First-principles data

Within hybrid DFT (HSE06), interstitial H near the interface of HfO2 on In-terminated InP(001) (0.1 Å into the amorphous HfO2 from interface 2, the lower cation-terminated (001) face of InP against HfO2, bonded to 1 O at charge +1, bonded to 1 O at charge -1) (remark: one site in one model; a metastable level; includes a wider rearrangement of the stack; the H stays a proton, with its electrons on the stack's own atoms; this method missed its lab check) is found to have a thermodynamic charge transition level ε(0/-1) referenced to the InP valence band maximum of 1.10 eV, a trap level (0/-1) below EC of InP of 0.22 eV, a thermodynamic transition level ε(0/-1) relative to the valence band maximum of amorphous HfO2 of 2.64 eV and an EC − Et (0/-1, a-HfO2) of 2.92 eV.